DFT results

* CsAlO2 (space group Fd-3m): r2SCAN theoretical least direct gap 5.38 eV
* Ga3N2O2F11 (space group C2/c, monoclinic), (100) facet: r²SCAN+rVV10 surface energy 0.15 J/m²
* Zn2TeS (space group Cm, monoclinic): HSE06 theoretical least direct gap 2.11 eV
* rubidium hafnium oxide Rb2HfO3 (space group Cmce, orthorhombic): r²SCAN0, of the electrons alone, at long wavelengths birefringence 0.022, refractive index 1.605
* Ta-Mo compound TaMo3 (space group Imma, orthorhombic), (114) facet: r2SCAN work function 4.55 eV
* indium arsenide InAs: r²SCAN+rVV10 bulk modulus 60 GPa [measured: bulk modulus 58 GPa (cubic)]
* potassium manganese iron oxide KMn2FeO6 (space group P-31m, trigonal): r²SCAN+U shear modulus 31 GPa, Young's modulus 79 GPa
* nickel chromium oxide NiCrO2 (space group P2_1/m, monoclinic): r2SCAN shear modulus 67 GPa, Young's modulus 178 GPa
* Rb2Sn2O3 (space group R-3m), (10-17) surface: r2SCAN surface energy 0.42 J/m²
* Sr2MgTeO6 (space group I4/m): a fit to the RPA's screening (on r²SCAN's bands) inverse range of the screening 1.47 Å⁻¹
* gallium aluminum nitride Ga3AlN4 (space group Pmn2_1, orthorhombic): r2SCAN volume 11.1 Å³ per atom
* CuAsS (space group Imm2, orthorhombic): r²SCAN+rVV10 bulk modulus 82 GPa
* MgGaON (space group Pca2_1, orthorhombic): r2SCAN bulk modulus 154 GPa
* calcium iridium oxide Ca3IrO6 (space group R-3, rhombohedral): r2SCAN shear modulus 48 GPa, Young's modulus 125 GPa
* Ba2Sc2O5 (space group P4/mmm): DD-RSH-CAM with spin-orbit coupling theoretical band gap 4.15 eV
* Ti2N2ICl (space group Pmma, orthorhombic), wavelength: 850, thickness: 1500, diameter: 30, bias: 3, gap: HSE06, bands: hse06: HSE06, with r²SCAN's spin-orbit correction theoretical band gap in the photodiode 0.84 eV
* Co3Sn3Ge3IrTe6 (space group R-3), (10-11) surface, no spin: r2SCAN surface energy 0.70 J/m²
* manganese iron oxide MnFeO3 (space group P2_1, monoclinic): r²SCAN+U net moment 0.30 μB per atom
* Nb5C4N (space group R3m, rhombohedral): r2SCAN volume 11.1 Å³ per atom
* NaMgPdAgBiSb (space group R3m): r²SCAN+rVV10 bulk modulus 60 GPa
* yttrium bismuth gold oxide YBi7Au4O18 (space group P1, triclinic), (001) facet: r2SCAN surface energy 0.40 J/m²
* Na9Sr(CN2)5(N3) (space group P4/mmm, tetragonal): r2SCAN net moment 0.00 μB per atom
* lithium palladium hydride LiPd2H4 (space group Cmcm, orthorhombic): r2SCAN shear modulus 17 GPa, Young's modulus 47 GPa
* MnTi2O6 (space group Pnnm), (310) surface: r2SCAN ionization potential 7.11 eV
* calcium nitride Ca3N2 (space group Pbca, orthorhombic), (001) facet: r2SCAN ionization potential 3.03 eV
* Ba2ZrO3(TeO3) (space group Cm, monoclinic): r2SCAN energy of formation -2.76 eV per atom
* Cu2GeTe2S (space group Imm2), (101) surface: r2SCAN surface energy 0.28 J/m²
* Be5Te4Se (space group R3m, rhombohedral), temperature: 300: Boltzmann equation in PET-MAD, on a structure that the potential relaxed and DFT didn't share of the lattice thermal conductivity that is tunnelling between modes at 300 K by the Boltzmann equation in a learned potential 0.47 %, share of the heat-carrying phonons' scattering that is by four-phonon collisions at 300 K by the Boltzmann equation in a learned potential 9.2 %, free path beyond which half of the heat is carried at 300 K by the Boltzmann equation in a learned potential 132.2 nm, lattice thermal conductivity along a at 300 K by the Boltzmann equation in a learned potential 46.65 W/(m K), lattice thermal conductivity along b at 300 K by the Boltzmann equation in a learned potential 46.65 W/(m K), lattice thermal conductivity along c at 300 K by the Boltzmann equation in a learned potential 33.48 W/(m K)
* InGe2S (space group P-3m1, trigonal): TASK theoretical excess of the least direct gap over the band gap in TASK 0.00 eV
* SrLu3GaSiO9 (space group P2_1/c, monoclinic): r2SCAN bulk modulus 134 GPa
* PbTiO3 (space group Cmcm): HSE06 theoretical band gap with spin-orbit coupling 3.04 eV, density 8.18 g/cm³, energy above competing phases 39 meV/atom [measured: PbTiO3 (P4mm): density 7.9 g/cm³ (single crystal)]
* AsSF (space group P212121): r²SCAN+rVV10 volume 19.2 Å³ per atom